Computed values

| Crystal | System | Functional | Remark | Areal density of contacts from the film's O to the electrode's Rh [per nm²] | Shortest length of contacts from the film's O to the electrode's Rh [Å] | Mean length of contacts from the film's O to the electrode's Rh [Å] | Areal density of contacts from the film's Pb to the electrode's Rh [per nm²] | Shortest length of contacts from the film's Pb to the electrode's Rh [Å] | Mean length of contacts from the film's Pb to the electrode's Rh [Å] |
|---|---|---|---|---|---|---|---|---|---|
| a shorted capacitor of tetragonal (P4mm) PbZr0.5Ti0.5O3 (001) between Rh(001) electrodes | 16 cation planes thick, ending in (Zr,Ti)O2 below and PbO above, ordered alloy, fcc Rh strained to fit the film, single domain, polarized toward the top interface, at the interface that the polarization points toward | r²SCAN+rVV10 | not checked against measurements; the electrode is strained by up to 6.0% | 3.1 | 2.00 | 2.00 | 25.2 | 2.76 | 3.04 |